Calculated properties

Ga<sub>2</sub>AlAs<sub>3</sub> (P3m1), biaxially strained by +3.6% in the (0001) plane, cell otherwise fixed / PET-OMat-S (machine-learned potential) / lowest optical phonon at the zone centre (negative if imaginary) 38.80 cm⁻¹
Hf<sub>3</sub>Mn<sub>2</sub>In (Cmmm), same cell size and shape as Hf<sub>3</sub>Ti<sub>2</sub>In / DFT-HSE06 / lowest optical phonon at the zone centre (negative if imaginary) 88.74 cm⁻¹
Ta<sub>7</sub>Pt (I4/mmm), -1% [100] uniaxial strain / PET-MAD-S 1.6 (machine-learned potential) / lowest optical phonon at the zone centre (negative if imaginary) 98.01 cm⁻¹
ReNi2 (Cmcm) / DFT-HSE06 / lowest optical phonon at the zone centre (negative if imaginary) 123.2 cm⁻¹
MgHg<sub>5</sub>Se<sub>2</sub>Te<sub>4</sub> (Cm), external pressure of 2 GPa / DFT-PBEsol / lowest optical phonon at the zone centre (negative if imaginary) 14.17 cm⁻¹
VNO (P2<sub>1</sub>/c) / PET-MAD-S 1.6 (machine-learned potential) / lowest optical phonon at the zone centre (negative if imaginary) 185.5 cm⁻¹ / mean lattice thermal conductivity at 300 K 16.73 W/(m K) / mean lattice thermal conductivity at 300 K with a single isotope of each element 16.74 W/(m K)
Rb4H4TeSSe2 (Cm) / PET-OMat-S+D3(BJ) (machine-learned potential) / lowest optical phonon at the zone centre (negative if imaginary) 21.66 cm⁻¹
AlLaPtAu (R3m) / DFT-PBEsol / lowest optical phonon at the zone centre (negative if imaginary) 93.43 cm⁻¹ / resistivity from phonons at 300 K (in the basal plane) 14.70 μΩ cm / resistivity from phonons at 300 K (along c) 36.13 μΩ cm / electron-phonon coupling constant λ 0.432 / electrons' mean free path at 300 K 7.785 nm
TaCo<sub>2</sub>As<sub>2</sub> (P-3m1), same cell size and shape as TaCo<sub>2</sub>P<sub>2</sub> / DFT-PBEsol / lowest optical phonon at the zone centre (negative if imaginary) 164.1 cm⁻¹
H<sub>2</sub>HgNCl (Pmma), -1% [010] uniaxial strain / HSE06+D3 / lowest optical phonon at the zone centre (negative if imaginary) 39.32 cm⁻¹
YGa<sub>3</sub>N<sub>4</sub> (Pmm2) / BEEF-vdW / lowest optical phonon at the zone centre (negative if imaginary) 112.4 cm⁻¹
gallium monobromide (C2/m) / rVV10 (remark: doubtful: differences from other cells or methods may come from unequal k-meshes, smearings or other settings) / lowest optical phonon at the zone centre (negative if imaginary) 21.00 cm⁻¹
NiCo<sub>2</sub>In<sub>3</sub> (P4/mmm) / DFT-PBEsol / lowest optical phonon at the zone centre (negative if imaginary) 90.98 cm⁻¹
TaW<sub>3</sub>Ru<sub>2</sub> (Cmmm) / DFT-PBEsol / lowest optical phonon at the zone centre (negative if imaginary) -26.08 cm⁻¹
C5P4 (R3c), at 1 GPa / rVV10 / lowest optical phonon at the zone centre (negative if imaginary) 40.05 cm⁻¹
ordered Cd<sub>0.75</sub>Mg<sub>0.25</sub>Se<sub>0.5</sub>Te<sub>0.5</sub> (P3m1) / DFT-PBEsol / lowest optical phonon at the zone centre (negative if imaginary) 24.42 cm⁻¹ / mean lattice thermal conductivity at 300 K 3.931 W/(m K) / lattice thermal conductivity across the c axis at 300 K 4.140 W/(m K) / lattice thermal conductivity along the c axis at 300 K 3.513 W/(m K) / mean lattice thermal conductivity at 300 K with a single isotope of each element 3.998 W/(m K)
Mg2Hg2ZnTe5 (R3m) / PET-OMat-S (machine-learned potential) / lowest optical phonon at the zone centre (negative if imaginary) 16.24 cm⁻¹ / mean lattice thermal conductivity at 300 K 1.663 W/(m K) / lattice thermal conductivity across the c axis at 300 K 1.913 W/(m K) / lattice thermal conductivity along the c axis at 300 K 1.162 W/(m K) / mean lattice thermal conductivity at 300 K with a single isotope of each element 1.677 W/(m K)
MoRh<sub>2</sub>Cu (I4/mmm) / DFT-r2SCAN / lowest optical phonon at the zone centre (negative if imaginary) 159.1 cm⁻¹
CsRb<sub>2</sub>NbSe<sub>3</sub>Te (Cm) / PET-OMat-S (machine-learned potential) / lowest optical phonon at the zone centre (negative if imaginary) 32.58 cm⁻¹
yttrium monoaluminate (Imma) / DFT-HSE06 / lowest optical phonon at the zone centre (negative if imaginary) 112.5 cm⁻¹
PbZn<sub>4</sub>Se<sub>5</sub> (Imm2) / DFT-r2SCAN / lowest optical phonon at the zone centre (negative if imaginary) 23.05 cm⁻¹ / mean electronic relative permittivity 7.000 / long-wavelength refractive index (mean over directions) 2.646
CsLuS<sub>2</sub> (R-3m) / SevenNet-0+D3(BJ) (machine-learned potential) / lowest optical phonon at the zone centre (negative if imaginary) 54.85 cm⁻¹
Ag<sub>2</sub>AsS<sub>3</sub> (Imm2), -4.5% biaxial strain parallel to (100) / PET-OMat-S (machine-learned potential) / lowest optical phonon at the zone centre (negative if imaginary) 41.27 cm⁻¹
rubidium bisulfide (Cmcm), -1% biaxial strain parallel to (001) / DFT-PBEsol / lowest optical phonon at the zone centre (negative if imaginary) 48.32 cm⁻¹ / mean electronic relative permittivity 3.021 / long-wavelength refractive index (mean over directions) 1.738